With LDA, we obtain for a two-dimensional NbOCl2 monolayer with the NbOI2-type lattice (biaxially strained by +1%, initialized in a polar state and then relaxed) (remark: not checked against measurements) a 2D stress along the metal-oxygen chain axis (positive if tensile) of 1.28 N/m and a 2D stress along the halogen-bridged axis (positive if tensile) of 0.72 N/m.
Calculations on a two-dimensional NbOBr2 monolayer with the NbOI2-type lattice (at -2% strain along the halogen-bridged axis with the other axis held, relaxed from a polar start) with r²SCAN+rVV10 (remark: not checked against measurements) yield a 2D stress along the metal-oxygen chain axis (positive if tensile) of -0.06 N/m and a 2D stress along the halogen-bridged axis (positive if tensile) of -1.53 N/m.